Calculated properties

* Ta(CH3)Cl adsorbed on Si-terminated TaSi2(10-12): optB88-vdW//rev-vdW-DF2 (remark: the same calculation in rev-vdW-DF2 missed its lab check) formation energy (against Ta(s), CH4(g), HCl(g) and H2(g)) -1.21 eV
* nitrogen-on-oxygen substitutional defect in amorphous indium-gallium-zinc oxide (In:Ga:Zn molar ratio of 1:1:2), O site with nearest neighbors before doping at 1.96, 1.97, 2.12 Å (Zn) and 2.17 Å (In), EC − EF = 0, energies referred to ½N2 and ½O2: HSE06 hybrid DFT (remark: a learned potential made the glass; not checked against measurements, and a related check on crystals missed; one site in one model) formation energy (charge +1) 6.20 eV, formation energy (charge -1) 3.78 eV
* F interstitial in amorphous In-Zn-O (In:Zn = 1:2), site where it relaxes to a fluoride ion in the -1 charge state, F coordinated to two In (2.21, 2.26 Å) and one Zn (2.28 Å), Fermi level at the CBM, referenced to ½F2: HISS (remark: a learned potential made the glass; not checked against measurements; one site in one model) formation energy (charge -1) -3.50 eV
* Si adatom on Ru(0001) precovered with 11.8 O atoms per nm², 1.02 nm² surface supercell: rev-vdW-DF2 (remark: this method missed its lab check on clean surfaces) formation energy (against SiH4(g) and H2(g)) -0.11 eV, change in adsorption energy from the clean surface (positive if weaker) 1.14 eV